| crystal | case | method | remark | ¹⁷O quadrupole coupling constant (C_Q) [MHz] |
|---|---|---|---|---|
| amorphous multicomponent oxide with In, Ga and Zn cations in a mole ratio of 10:1:1 | O atom (bonded to 4 In at 2.09 to 2.32 Å), defect-free, quenched sample 2 | r2SCAN with semicore states | such values missed their lab check; a learned potential made the glass | 3.46 |